Relaxed structures from a DFT study of a Si vacancy near the interface of HfO2/SiO2 on Si(110)

They can include metastable forms and reference structures, such as a clean host or a free molecule. Learned potentials proposed many of the starting structures, and made any amorphous part.

A periodic cell (H4Hf34O130Si121, charge +1, net moment 1 μB), relaxed in r2SCAN:
289
Lattice="10.8885 0 0 0 11.549 0 -0.6497 0.8591 35.8661" pbc="T T T"
Si 2.416 5.849 0.129
Si 8.019 5.986 0.21
Si 6.712 7.962 0.203
Si 2.551 9.852 0.235
Si 6.76 3.944 0.282
Si 1.193 7.9 0.3
Si 7.91 10.014 0.299
Si 8.103 2.033 0.446
Si 2.587 2.119 0.421
Si 1.233 0.213 0.526
Si 6.507 0.352 0.491
Si 1.117 3.931 0.453
Si 3.939 5.964 2.03
Si 5.315 7.907 2.131
Si 5.361 4.067 2.212
Si 9.338 5.974 2.208
Si 3.894 9.796 2.202
Si 9.341 9.843 2.227
Si 9.451 2.089 2.328
Si 3.945 2.173 2.321
Si 10.698 4.051 2.347
Si 10.729 7.906 2.253
Si 5.189 0.197 2.369
Si 10.773 0.16 2.42
Si 2.602 5.992 4.051
Si 8.019 5.999 4.147
Si 6.634 7.899 4.103
Si 6.654 0.181 4.201
Si 7.993 2.116 4.152
Si 2.553 2.155 4.21
Si 1.222 4.091 4.192
Si 6.673 4.073 4.16
Si 1.197 7.891 4.174
Si 2.573 9.792 4.172
Si 8.009 9.808 4.166
Si 1.258 0.184 4.274
Si 9.382 2.132 6.046
Si 3.938 5.998 6.02
Si 5.298 7.908 6.036
Si 5.291 0.192 6.111
Si 10.732 0.195 6.134
Si 3.953 2.132 6.096
Si 5.292 4.07 6.063
Si 10.736 4.073 6.082
Si 9.378 6 6.073
Si 10.759 7.908 6.12
Si 3.942 9.819 6.099
Si 9.371 9.814 6.104
Si 7.989 2.126 7.929
Si 1.272 4.071 7.945
Si 1.236 0.2 8.023
Si 6.644 0.195 8.033
Si 2.601 2.122 8.016
Si 6.643 4.062 7.982
Si 2.601 6.003 7.98
Si 7.992 5.997 7.968
Si 1.256 7.938 8.036
Si 6.612 7.902 7.978
Si 7.995 9.81 8.032
Si 2.624 9.857 8.071
Si 9.432 2.155 9.748
Si -0.124 4.082 9.788
Si 9.431 6.005 9.814
Si 5.276 4.053 9.904
Si -0.114 7.916 9.95
Si 5.234 7.905 9.9
Si 9.383 9.821 9.948
Si -0.169 11.745 9.899
Si 5.377 0.243 10.028
Si 3.931 2.119 9.967
Si 3.895 5.944 9.969
Si 3.942 9.876 10.072
Si 8.267 2.337 11.729
Si 6.796 4.123 11.681
Si 8.081 6.058 11.697
Si 6.688 7.92 11.731
Si 2.405 2.111 11.791
Si 1.009 3.956 11.818
Si 1.153 11.703 11.802
Si 6.83 0.42 11.95
Si 2.526 5.873 11.938
Si 1.26 7.821 11.878
Si 8.013 9.901 11.886
Si 2.523 9.826 12.047
Si 9.93 3.383 13.107
Si 5.397 4.115 13.497
Si 5.224 0.528 13.646
Si 3.837 2.386 13.555
Si 9.29 5.613 13.64
Si 5.382 8.003 13.644
Si 9.199 9.025 13.736
Si 4.058 5.992 13.776
Si -0.039 7.405 13.777
Si 4.191 9.973 13.754
H 8.374 5.745 14.809
O 6.387 8.332 14.906
H 5.81 0.813 14.967
O 0.467 1.144 14.982
Si 10.132 2.241 15.095
O 3.277 2.816 15.075
O 5.645 3.948 15.168
O 0.702 7.61 15.244
O 3.53 5.483 15.285
O 8.752 9.041 15.283
O 4.127 9.73 15.403
O 8.774 1.53 15.721
O 0.439 10.194 15.677
Si 4.119 4.026 15.836
O -0.161 3.514 15.949
Si 7.236 9.253 15.93
O 7.125 10.881 15.891
Si 1.019 11.66 16.09
O 2.61 11.5 16.343
Si 0.805 8.763 16.376
Si 7.853 0.561 16.706
Si 3.36 10.105 16.757
O 2.284 8.909 17.002
O 4.056 3.859 17.418
Si 10.545 4.153 17.408
O 9.286 5.165 17.438
O 6.988 8.671 17.387
O 0.461 0.608 17.504
O 6.716 1.366 17.56
O -0.172 8.51 17.618
O 8.844 11.404 17.754
O 0.934 4.982 17.949
O 4.267 10.183 18.093
O 10.27 2.871 18.35
O 6.991 5.967 18.617
Si 0.453 1.714 18.656
Si 8.572 5.783 18.729
O 8.984 7.37 19.013
O 1.921 2.218 19.101
Si 10.465 8.078 19.144
Si 6.579 1.78 19.15
Hf 6.784 7.973 19.217
O 7.311 3.187 19.367
Hf 3.664 3.655 19.358
Si 1.201 5.477 19.503
O 4.712 8.02 19.622
Si 4.157 9.609 19.638
Hf 9.164 11.064 19.643
O 5.048 2.014 19.747
O 2.786 5.49 19.711
O 0.613 6.987 19.69
O 7.33 0.615 20.044
O -0.096 0.921 19.974
O 7.739 9.575 19.974
O 8.918 5.083 20.143
O 10.39 9.386 20.101
O 2.692 9.884 20.223
O 0.504 4.436 20.508
O 4.989 4.8 20.49
O 5.25 10.223 20.659
Hf 6.954 4.548 20.763
O 6.658 6.75 21.018
Hf 1.651 1.421 21.223
O 3.036 2.926 21.171
Hf 4.47 6.668 21.438
Hf 6.909 10.733 21.659
O 9.017 11.23 21.661
Hf 10.06 4.741 21.974
O 3.044 7.949 22.021
O 3.21 12.008 21.96
Hf 4.609 2.089 22.058
O 6.386 3.056 22.084
O 9.54 7.343 22.131
O 0.742 11.166 22.147
Hf 2.468 9.973 22.244
Hf 9.98 9.368 22.337
O 8.011 5.016 22.571
O 9.461 2.918 22.729
O 7.797 9.155 22.655
O 5.696 11.985 22.678
O 3.434 5.568 22.804
O 1.027 2.169 22.914
Hf 7.703 7.095 22.862
O 0.929 8.728 23.041
O 0.548 5.513 23.052
O 5.579 7.406 23.118
Hf 10.133 0.878 23.303
Hf 1.795 6.942 23.513
O 3.769 2.893 23.769
Hf 7.594 2.931 23.782
O 3.804 9.98 23.821
O 8.249 1.01 23.952
O 9.78 10.473 23.974
O 5.996 4.688 24.486
Hf 4.033 4.839 24.571
Hf 4.99 11.664 24.628
Hf 4.91 8.478 24.691
O 6.314 10.107 24.677
O 6.047 1.878 24.823
Hf 1.927 2.29 24.811
O 8.346 6.721 24.791
O 3.365 7.09 24.863
O 0.198 1.141 25.07
O 3.153 0.758 25.303
O 2.103 4.278 25.314
O 0.709 6.791 25.405
Hf 8.291 10.51 25.493
O 7.977 3.515 25.683
O 5.887 7.077 26.047
Hf 7.169 5.432 26.067
O 9.738 9.191 26.072
Hf 9.818 7.312 26.165
O 8.882 12.019 26.544
O 3.916 5.405 26.691
O 4.527 9.227 26.656
O 5.303 11.79 26.678
Hf 6.47 2.322 26.772
O 1.621 2.039 26.936
Hf 1.764 5.663 26.859
O 7.391 9.791 27.145
Hf -0.088 12.06 27.096
O 4.422 2.55 27.209
O 6.256 4.255 27.444
O 8.598 6.125 27.374
O 1.763 10.83 27.408
Hf 3.279 0.783 27.459
Hf 4.481 7.323 27.516
O 0.158 4.64 27.603
O 2.473 7.537 27.638
O -0.085 7.376 28.02
Hf 5.746 10.19 27.983
Hf 1.141 9.031 28.281
Hf 4.415 4.163 28.443
O -0.408 1.739 28.54
O 2.476 4.549 28.523
O -0.485 10.435 28.483
O 6.823 1.629 28.558
Hf 1.059 3.029 28.751
Hf 9.794 5.655 29.018
O 5.369 8.487 28.995
O 4.925 6.039 29.073
O 4.323 11.431 29.061
O 2.666 1.827 29.304
O 8.057 11.286 29.686
O 8.267 4.622 29.774
Si 9.515 10.609 29.837
Si 7.33 1.151 30.003
O 1.771 8.98 30.085
O 0.208 4.33 30.166
O 4.737 3.282 30.315
O 9.187 9.127 30.282
Hf 4.137 1.138 30.636
O 8.366 2.188 30.653
O 9.776 6.723 30.687
Hf 5.372 7.192 30.685
O -0.439 11.416 30.88
O 6.061 0.899 30.964
Si 8.191 3.732 31.112
O 7.242 7.489 31.086
Si 8.799 7.882 31.21
O 4.014 8.391 31.417
Si 2.418 8.472 31.497
O 0.451 2.28 31.631
Si 0.072 3.867 31.73
Si 5.216 4.023 31.724
O 4.831 5.564 31.753
O 6.81 3.885 31.93
O 1.822 7.007 31.857
Si -0.195 0.857 32.116
O 3.307 11.731 32.132
O 9.415 4.054 32.154
O 1.129 4.633 32.681
O 9.032 8.377 32.735
O 1.986 9.469 32.687
O 4.426 3.032 32.776
O 9.298 1.074 32.897
Si 1.317 6.187 33.143
Si 2.291 10.989 33.142
O 0.875 11.762 33.128
O -0.143 6.645 33.639
Si 9.607 7.691 34.055
Si 4.348 3.011 34.405
O 2.312 6.419 34.428
Si 8.959 1.134 34.461
O 2.778 10.915 34.701
O 8.114 2.471 34.841
O 8.44 6.876 34.828
O 2.803 3.028 34.874
O 5.105 4.371 34.895
H 5.151 8.811 34.885
O 8.189 11.307 34.864
O 5.026 1.649 34.977
O -0.631 8.838 34.996
O -0.531 1.272 35.224
H -0.46 4.609 35.169

A periodic cell (H4Hf34O130Si121), relaxed in r2SCAN:
289
Lattice="10.8885 0 0 0 11.549 0 -0.6497 0.8591 35.8661" pbc="T T T"
Si 2.355 5.865 0.163
Si 7.969 6.006 0.235
Si 6.65 7.977 0.227
Si 2.5 9.871 0.235
Si 6.707 3.966 0.306
Si 1.136 7.919 0.313
Si 7.849 10.036 0.293
Si 2.531 2.145 0.42
Si 1.18 0.234 0.519
Si 6.444 0.376 0.487
Si 8.051 2.05 0.453
Si 1.053 3.953 0.502
Si 3.867 5.979 2.073
Si 5.297 4.085 2.24
Si 9.276 5.992 2.241
Si 5.245 7.923 2.158
Si 3.823 9.814 2.216
Si 9.275 9.864 2.219
Si 3.87 2.198 2.336
Si 10.666 7.927 2.272
Si 5.118 0.221 2.362
Si 10.711 0.183 2.408
Si 9.381 2.111 2.352
Si 10.636 4.07 2.407
Si 2.521 6.01 4.106
Si 6.558 7.911 4.132
Si 6.577 0.205 4.197
Si 7.922 2.14 4.184
Si 2.475 2.187 4.232
Si 6.596 4.095 4.2
Si 7.945 6.015 4.18
Si 1.113 7.909 4.215
Si 2.495 9.811 4.191
Si 7.934 9.827 4.154
Si 1.18 0.211 4.271
Si 1.133 4.115 4.278
Si 5.199 0.226 6.092
Si 10.647 0.225 6.122
Si 3.872 2.176 6.12
Si 9.286 2.165 6.104
Si 5.218 4.103 6.116
Si 3.843 6.016 6.089
Si 9.263 6.017 6.134
Si 5.223 7.913 6.073
Si 3.872 9.825 6.114
Si 9.289 9.84 6.087
Si 10.644 4.109 6.193
Si 10.66 7.911 6.169
Si 1.204 0.215 7.955
Si 6.516 0.235 8.018
Si 2.494 2.182 8.024
Si 7.889 2.174 8.002
Si 6.525 7.939 8.027
Si 7.882 9.858 7.978
Si 1.15 4.105 8.106
Si 6.522 4.099 8.081
Si 2.539 6.016 8.095
Si 7.901 6.022 8.061
Si 1.137 7.924 8.109
Si 2.51 9.818 8.051
Si 9.377 2.146 9.805
Si 9.284 9.906 9.842
Si 10.709 11.769 9.785
Si 9.361 6.036 9.912
Si 5.045 11.764 9.877
Si 3.739 2.163 10.014
Si 10.678 4.112 10.034
Si 5.218 7.983 10.002
Si 10.654 7.992 10.043
Si 5.206 4.034 10.072
Si 3.847 6.04 10.117
Si 3.715 9.831 10.096
Si 8.153 1.875 11.744
Si 6.494 11.82 11.651
Si 6.873 3.921 11.821
Si 8.014 5.957 11.786
Si 6.764 7.957 11.807
Si 8.031 10.06 11.816
Si 2.251 2.156 11.902
Si 0.85 11.776 11.879
Si 1.077 4.169 12.053
Si 2.377 6.144 12.065
Si 2.31 9.892 12.127
Si 0.828 8.02 12.187
Si 9.532 11.704 12.89
Si 5.335 4.07 13.499
Si 5.194 0.455 13.573
Si 3.793 2.319 13.607
Si 5.382 7.971 13.658
Si 4.127 9.942 13.744
Si 4.019 6.006 13.774
Si 9.031 5.724 13.863
Si -0.161 4.151 14.109
Si 10.152 7.712 14.248
O 10.232 2.635 14.386
H 6.069 0.658 14.748
Si 9.94 1.144 14.935
H 7.96 5.575 14.892
O 6.397 8.11 14.941
O 8.979 8.645 14.98
O 3.234 2.795 15.125
O 5.595 3.931 15.171
O 3.518 5.49 15.296
O 0.491 7.601 15.357
O 4.069 9.797 15.395
O 0.548 4.565 15.553
Si 4.083 4.031 15.837
Si 7.541 8.885 15.767
O 7.247 10.495 15.82
O 8.61 1.226 15.885
O 0.275 10.123 15.858
Si 0.779 11.622 16.228
O 2.418 11.494 16.367
Si 0.761 8.711 16.489
Si 3.279 10.139 16.733
Si 7.723 11.73 16.766
O 2.282 8.873 16.983
Si 0.146 4.503 17.105
O 7.417 8.335 17.277
O 4.046 3.886 17.428
O 9.634 5.287 17.393
O 6.57 1.002 17.595
O -0.069 2.966 17.606
O -0.107 8.409 17.791
O 8.736 11.103 17.841
O 0.397 11.944 17.802
O 1.272 5.211 18.019
O 4.253 10.205 18.032
Si 0.537 1.824 18.561
O 7.21 5.798 18.6
Si 8.799 5.684 18.701
Si 6.568 1.643 19.114
O 2.026 2.165 19.084
Hf 6.962 7.89 19.134
O 7.312 3.058 19.22
O 9.112 7.247 19.213
Si -0.347 8.046 19.317
Hf 3.748 3.644 19.361
O 4.868 8.038 19.541
Si 1.383 5.556 19.619
Si 4.221 9.596 19.561
O 5.058 1.949 19.748
Hf 9.341 11.17 19.66
O -0.24 1.361 19.949
O 2.963 5.589 19.896
O 0.729 7.016 19.922
O 7.759 9.519 19.96
O 7.407 0.585 20.064
O 9.1 4.844 20.054
O 2.735 9.794 20.148
O 10.438 9.423 20.17
O 5.119 4.733 20.407
O 0.676 4.373 20.453
Hf 7.079 4.469 20.636
O 5.236 10.283 20.612
O 6.735 6.669 20.945
Hf 1.677 1.499 21.184
O 3.103 2.957 21.173
Hf 4.514 6.617 21.322
Hf 6.946 10.669 21.581
O 9.051 11.204 21.663
Hf 10.166 4.607 21.92
O 3.228 12.023 21.893
Hf 4.676 2.053 22.021
O 6.465 3.015 22.015
O 3.129 7.935 21.974
O 0.773 11.232 22.019
O 9.59 7.38 22.101
Hf 2.523 9.981 22.145
Hf 10.003 9.369 22.346
O 8.133 4.976 22.46
O 5.738 11.947 22.645
O 9.497 2.848 22.711
O 7.843 9.144 22.682
O 3.506 5.552 22.751
Hf 7.759 7.046 22.787
O 1.064 2.226 22.895
O 0.599 5.521 22.96
O 5.65 7.394 23.045
O 1.003 8.759 22.979
Hf 10.189 0.868 23.283
Hf 1.856 6.953 23.435
O 3.819 2.875 23.742
Hf 7.626 2.883 23.744
O 3.851 9.97 23.743
O 8.295 0.971 23.949
O 9.884 10.49 23.984
O 6.045 4.666 24.415
Hf 4.079 4.825 24.511
Hf 4.959 8.453 24.602
Hf 5.011 11.633 24.583
O 8.391 6.635 24.723
O 6.337 10.095 24.663
O 6.074 1.853 24.777
Hf 1.977 2.292 24.782
O 3.405 7.084 24.804
O 0.247 1.154 25.045
O 3.176 0.736 25.272
O 2.142 4.278 25.265
O 0.753 6.779 25.341
Hf 8.314 10.51 25.436
O 7.997 3.482 25.645
Hf 7.196 5.408 26.009
O 5.924 7.061 25.985
O 9.689 9.12 25.997
Hf 9.846 7.256 26.098
O 8.928 12 26.512
O 3.946 5.401 26.644
O 4.561 9.217 26.589
O 5.316 11.796 26.644
Hf 6.479 2.305 26.732
Hf 1.8 5.662 26.805
O 1.655 2.046 26.909
O 7.417 9.834 27.12
Hf -0.059 12.066 27.068
O 4.433 2.547 27.175
O 8.62 6.099 27.325
Hf 3.297 0.778 27.425
O 6.273 4.24 27.393
Hf 4.51 7.324 27.45
O 1.778 10.822 27.381
O 0.188 4.649 27.565
O 2.498 7.535 27.594
Hf 5.756 10.19 27.93
O -0.071 7.373 27.969
Hf 1.153 9.017 28.252
Hf 4.444 4.164 28.408
O 6.83 1.633 28.527
O -0.385 1.751 28.506
O 2.505 4.549 28.482
O -0.471 10.431 28.457
Hf 1.083 3.038 28.718
O 5.371 8.488 28.946
Hf 9.81 5.655 28.981
O 4.956 6.041 29.019
O 4.333 11.425 29.03
O 2.669 1.817 29.281
O 8.274 4.628 29.733
O 8.066 11.293 29.655
Si 9.525 10.617 29.81
Si 7.332 1.153 29.973
O 0.221 4.332 30.14
O 1.754 8.952 30.065
O 4.726 3.278 30.294
O 9.199 9.142 30.28
Hf 4.134 1.13 30.609
O 8.362 2.196 30.623
O 9.777 6.732 30.645
Hf 5.371 7.2 30.634
O 6.062 0.901 30.934
O -0.449 11.442 30.855
O 7.242 7.495 31.034
Si 8.183 3.743 31.074
Si 8.798 7.885 31.184
O 4.001 8.381 31.377
Si 2.406 8.47 31.486
O 0.429 2.293 31.633
Si 0.062 3.88 31.71
Si 5.201 4.032 31.699
O 4.823 5.576 31.701
O 6.798 3.895 31.887
O 1.798 7.022 31.886
Si -0.225 0.87 32.107
O 9.401 4.076 32.116
O 3.293 11.758 32.125
O 1.104 4.647 32.676
O 9.003 8.356 32.72
O 1.992 9.49 32.659
O 4.404 3.077 32.773
O 9.263 1.08 32.884
Si 2.272 11.009 33.133
O 0.848 11.765 33.109
Si 1.278 6.197 33.165
O -0.193 6.635 33.645
Si 9.56 7.69 34.06
Si 4.304 3.052 34.404
Si 8.911 1.146 34.452
O 2.256 6.426 34.461
O 2.734 10.928 34.699
O 8.076 2.486 34.848
O 8.384 6.9 34.841
O 8.124 11.326 34.849
O 2.756 3.068 34.874
O 5.058 4.409 34.907
H 5.09 8.808 34.907
O 4.979 1.684 34.964
O 10.217 8.844 34.989
O -0.57 1.27 35.198
H -0.549 4.645 35.234

A periodic cell (H4Hf34O130Si121), relaxed in r2SCAN:
289
Lattice="10.8885 0 0 0 11.549 0 -0.6497 0.8591 35.8661" pbc="T T T"
Si 2.317 5.865 0.177
Si 7.933 6.008 0.228
Si 6.607 7.976 0.231
Si 2.465 9.871 0.24
Si 6.669 3.968 0.306
Si 1.1 7.92 0.32
Si 7.808 10.034 0.3
Si 2.496 2.145 0.418
Si 1.145 0.233 0.527
Si 6.404 0.374 0.493
Si 8.012 2.048 0.456
Si 1.014 3.952 0.507
Si 3.822 5.979 2.087
Si 5.254 4.086 2.241
Si 9.234 5.992 2.239
Si 5.201 7.922 2.164
Si 3.779 9.814 2.224
Si 9.231 9.864 2.227
Si 3.824 2.199 2.34
Si 10.623 7.927 2.275
Si 5.073 0.222 2.365
Si 10.67 0.182 2.416
Si 9.339 2.11 2.354
Si 10.594 4.069 2.411
Si 2.471 6.01 4.118
Si 6.511 7.91 4.138
Si 6.529 0.205 4.2
Si 7.873 2.14 4.181
Si 2.426 2.186 4.239
Si 6.548 4.094 4.202
Si 7.897 6.015 4.178
Si 1.062 7.909 4.223
Si 2.445 9.81 4.198
Si 7.885 9.827 4.16
Si 1.13 0.21 4.285
Si 1.083 4.114 4.289
Si 5.146 0.224 6.093
Si 10.591 0.224 6.136
Si 3.821 2.176 6.128
Si 9.23 2.164 6.102
Si 5.166 4.104 6.118
Si 3.789 6.015 6.103
Si 9.207 6.016 6.137
Si 5.171 7.911 6.079
Si 3.821 9.823 6.12
Si 9.23 9.838 6.099
Si 10.588 4.109 6.202
Si 10.603 7.911 6.175
Si 1.148 0.217 7.972
Si 6.453 0.235 8.023
Si 2.437 2.185 8.033
Si 7.827 2.172 7.993
Si 6.458 7.932 8.041
Si 7.819 9.855 7.992
Si 1.091 4.103 8.118
Si 6.463 4.1 8.085
Si 2.478 6.013 8.109
Si 7.846 6.021 8.068
Si 1.079 7.924 8.114
Si 2.451 9.818 8.053
Si 9.32 2.142 9.784
Si 9.232 9.91 9.848
Si 10.66 11.77 9.809
Si 9.318 6.033 9.911
Si 4.962 11.77 9.869
Si 3.662 2.171 10.036
Si 10.621 4.099 10.05
Si 5.131 7.975 10.012
Si 5.141 4.038 10.075
Si 10.603 7.994 10.051
Si 3.644 9.836 10.1
Si 3.755 6.021 10.151
Si 6.415 11.824 11.632
Si 8.068 1.883 11.697
Si 6.822 3.938 11.804
Si 7.965 5.977 11.776
Si 6.717 7.967 11.774
Si 7.964 10.082 11.806
Si 2.177 2.145 11.944
Si 0.767 11.774 11.929
Si 0.921 4.104 12.137
Si 2.28 6.096 12.129
Si 2.258 9.899 12.142
Si 0.795 8.023 12.19
Si 9.413 11.752 12.906
Si 5.295 4.082 13.483
Si 5.146 0.463 13.576
Si 3.749 2.33 13.627
Si 5.391 7.989 13.648
Si 4.106 9.931 13.729
Si 3.99 6.022 13.797
Si 8.957 5.856 13.873
Si 10.434 4.107 14.164
Si 10.173 7.777 14.239
O 9.458 2.835 14.534
H 6.053 0.653 14.735
H 7.867 5.761 14.888
O 6.455 8.217 14.883
Si 9.517 1.258 14.984
O 9.045 8.738 15.004
O 5.598 3.942 15.147
O 3.239 2.803 15.16
O 3.521 5.502 15.327
O 0.527 7.619 15.336
O 0.24 1.121 15.441
O 4.11 9.697 15.379
O 0.426 4.382 15.546
Si 7.585 8.97 15.75
Si 4.102 4.04 15.845
O 7.339 10.585 15.831
O 0.414 10.148 15.866
Si 0.984 11.576 16.346
O 2.6 11.46 16.407
Si 0.829 8.706 16.481
Si 7.917 11.902 16.617
Si 3.39 10.06 16.746
O 2.345 8.834 17.017
Si 0.101 4.408 17.118
O 7.424 8.386 17.249
O 4.109 3.895 17.435
O 9.621 5.248 17.399
O 6.765 1.174 17.487
O -0.133 2.903 17.699
O 8.936 11.334 17.737
O -0.077 8.435 17.764
O 0.605 11.888 17.896
O 1.263 5.131 17.982
O 4.373 10.129 18.031
Si 0.593 1.799 18.61
O 7.229 5.84 18.591
Si 8.814 5.697 18.704
Si 6.669 1.701 19.054
O 2.074 2.215 19.101
Hf 7.008 7.916 19.107
O 7.405 3.112 19.24
O 9.146 7.269 19.178
Si -0.298 8.041 19.288
Hf 3.806 3.633 19.356
Si 1.407 5.511 19.576
O 4.91 8.002 19.559
Si 4.289 9.565 19.572
Hf 9.365 11.136 19.61
O 5.149 1.971 19.691
O 2.986 5.552 19.853
O 0.763 6.982 19.86
O 7.858 9.575 19.867
O 7.462 0.597 19.993
O -0.164 1.32 19.994
O 9.127 4.902 20.08
O 10.508 9.41 20.156
O 2.81 9.806 20.152
O 5.157 4.746 20.437
O 0.698 4.359 20.455
O 5.328 10.246 20.6
Hf 7.117 4.49 20.666
O 6.793 6.69 20.945
Hf 1.735 1.494 21.201
O 3.172 2.942 21.18
Hf 4.568 6.62 21.334
Hf 7.012 10.709 21.555
O 9.116 11.226 21.63
Hf 10.208 4.621 21.924
O 3.293 12.016 21.898
Hf 4.73 2.055 22.042
O 6.516 3.015 22.022
O 3.167 7.931 21.972
O 0.837 11.217 22.049
O 9.646 7.384 22.106
Hf 2.576 9.978 22.155
Hf 10.061 9.375 22.322
O 8.171 4.986 22.488
O 7.871 9.15 22.596
O 5.8 11.938 22.644
O 9.549 2.858 22.717
O 3.54 5.552 22.759
Hf 7.805 7.066 22.778
O 1.115 2.215 22.907
O 0.646 5.519 22.965
O 1.049 8.758 22.984
O 5.69 7.384 23.051
Hf 10.226 0.865 23.274
Hf 1.898 6.954 23.437
O 3.906 9.968 23.748
O 3.861 2.868 23.752
Hf 7.679 2.892 23.75
O 8.342 0.983 23.948
O 9.884 10.473 23.964
O 6.074 4.669 24.42
Hf 4.108 4.822 24.52
Hf 5.007 8.448 24.611
Hf 5.074 11.623 24.593
O 8.413 6.694 24.732
O 6.4 10.081 24.665
O 6.116 1.854 24.77
Hf 2.018 2.273 24.795
O 3.44 7.093 24.809
O 0.286 1.125 25.044
O 3.232 0.723 25.282
O 2.172 4.264 25.274
O 0.776 6.771 25.347
Hf 8.368 10.499 25.461
O 8.035 3.493 25.651
Hf 7.229 5.42 26.005
O 5.947 7.059 25.996
O 9.802 9.163 26.038
Hf 9.882 7.283 26.106
O 8.95 12.002 26.526
O 3.963 5.405 26.649
O 4.604 9.225 26.596
Hf 6.509 2.316 26.73
O 5.387 11.794 26.653
Hf 1.818 5.654 26.812
O 1.685 2.028 26.914
O 7.464 9.777 27.12
Hf -0.025 12.054 27.075
O 4.458 2.543 27.171
O 8.655 6.104 27.32
Hf 3.335 0.766 27.431
O 6.29 4.257 27.379
O 1.805 10.818 27.393
Hf 4.527 7.328 27.456
O 0.212 4.633 27.572
O 2.519 7.538 27.596
Hf 5.812 10.179 27.941
O -0.039 7.354 27.976
Hf 1.165 9.015 28.255
Hf 4.47 4.161 28.406
O -0.358 1.74 28.51
O 6.843 1.696 28.545
O 2.529 4.538 28.485
O -0.453 10.429 28.476
Hf 1.106 3.031 28.725
Hf 9.827 5.645 28.982
O 4.967 6.04 29.023
O 5.39 8.489 28.957
O 4.372 11.42 29.032
O 2.689 1.798 29.283
O 8.054 11.306 29.61
O 8.286 4.622 29.731
Si 9.507 10.614 29.804
Si 7.339 1.168 29.974
O 0.234 4.32 30.148
O 1.753 8.944 30.072
O 4.728 3.271 30.294
O 9.139 9.144 30.26
Hf 4.145 1.12 30.618
O 8.378 2.194 30.638
O 9.785 6.743 30.631
Hf 5.368 7.191 30.645
O 6.075 0.903 30.94
O -0.488 11.432 30.871
Si 8.186 3.744 31.077
O 7.24 7.459 31.052
Si 8.79 7.879 31.177
O 3.995 8.372 31.384
Si 2.4 8.464 31.496
O 0.412 2.283 31.649
Si 0.061 3.874 31.719
Si 5.197 4.024 31.702
O 4.814 5.567 31.706
O 6.796 3.892 31.883
O 1.785 7.02 31.902
Si -0.251 0.863 32.12
O 9.4 4.087 32.12
O 3.282 11.758 32.132
O 1.096 4.644 32.688
O 9.007 8.362 32.707
O 1.987 9.489 32.664
O 4.394 3.068 32.772
O 9.237 1.075 32.896
Si 2.258 11.009 33.139
O 0.828 11.755 33.113
Si 1.258 6.195 33.178
O -0.218 6.628 33.651
Si 9.537 7.69 34.057
Si 4.273 3.048 34.404
Si 8.875 1.142 34.461
O 2.229 6.428 34.478
O 2.709 10.93 34.708
O 8.344 6.912 34.828
O 8.038 2.483 34.852
O 2.724 3.065 34.872
O 5.023 4.407 34.905
H 5.046 8.81 34.913
O 8.084 11.324 34.856
O 4.944 1.68 34.966
O 10.187 8.842 34.99
O -0.607 1.266 35.208
H -0.59 4.648 35.24
